compound & symmetry & case & method & remark & result & measured \\
\hline
beta-BeO & - & - & HSE06 hybrid DFT & - & calculated max. energy gap near EF 9.188 eV; calculated energy gap between occupied and unoccupied states 9.188 eV & BeO (P63mc): band gap 10.6 eV \\
delafossite CuGaO2 & - & Cr substitutional on Cu (Cr_Cu), 14.3% Cr-doped & PBEsol+SOC & - & total spin magnetic moment of the cell 4.968 μB; largest local magnetic moment (spin contribution) 3.822 μB; maximum magnitude of the site-projected orbital moment 0.008 μB & - \\
Ca3Bi3As2PSeS2 & No. 1 & - & HSE06 hybrid DFT & - & average volume per atom 25.9 Å³/atom & - \\
Ru3GaAl2(010) surface & No. 65 & film thickness 19.0 Å & r2SCAN meta-GGA & - & γ_surf 2.52 J m-2 & - \\
ordered Zr0.75Ti0.25N(100) surface & No. 139 & film thickness 9.0 Å & optB88-vdW & doubtful: it includes the strain energy of another functional's geometry & γ_surf 1.72 J m-2 & - \\
ordered SnS0.5Te0.5(010) surface & No. 26 & film thickness 13.8 Å & DFT (PBEsol) & - & ionization energy 4.70 eV & - \\
RbMnO4(001) surface & No. 62 & film thickness 3.8 Å & HSE06 hybrid DFT & - & γ_surf 0.10 J m-2 & - \\
La2Au2Ga & No. 127 & Lu substitutional on La (Lu_La), sublattice concentration 1/12 & HSE06 hybrid DFT & - & mean density of states in a window of roughly ±0.4 eV centred on EF 0.573 states/eV per atom & - \\
Li2TiF6 & P-31m & neutral Li vacancy, 27-atom cell & r2SCAN+D3(BJ)-ATM & - & total spin magnetic moment of the cell 1 μB; largest local magnetic moment (spin contribution) 0.165 μB & - \\
Ga4SnSb2Te & No. 121 & Se substitutional on Te (Se_Te), sublattice concentration 1/4 & optB88-vdW & - & calculated energy gap between occupied and unoccupied states 0.043 eV & - \\
MgIn3Sn2 & - & (010)-cut slab, ~14 Å thick, indexed on the ordered crystal's axes & DFT-LDA & doubtful & mean density of states in a window of roughly ±0.2 eV centred on EF 0.523 states/eV per atom & - \\
PtBi2Se(11-20) surface & No. 166 & film thickness 5.9 Å & r2SCAN meta-GGA & - & nearest-neighbor distance averaged over all atoms 2.785 Å; slab thickness between the outermost nuclei 4.404 Å; shortest interatomic distance 2.714 Å & - \\
YTaO4 & No. 31 & neutral Y vacancy (V_Y), 24-atom supercell & r2SCAN+D3(BJ)-ATM & - & calculated energy gap between occupied and unoccupied states 1.319 eV & - \\
LiTlSe2(110) surface & No. 122 & film thickness 4.2 Å & WC & - & ionization energy 5.81 eV & - \\
Rb2N3I(100) surface & No. 127 & film thickness 12.4 Å & MS1 & - & EA 0.92 eV & - \\
Rb2CaZn2Se4(010) surface & No. 12 & film thickness 8.2 Å & DFT-LDA & - & EA 3.24 eV & - \\